Computed values

NbInCN (P-6m2, No. 187) | rVV10 | density of states within about 0.2 eV of the Fermi energy: 0.606 states/eV per atom
Mo4W5 (I4/mmm, No. 139), uniaxially strained by +4.5% along [110] | MS1 | density of states within about 0.2 eV of the Fermi energy: 0.496 states/eV per atom